Simulation summary

1. CdZnSSe (space group Pmm2), Ga substituting for Zn (site 2 of 3), 1 in 6: DFT-LDA (remark: doubtful: it includes the strain energy of another functional's geometry) ΔE_sub 1.25 eV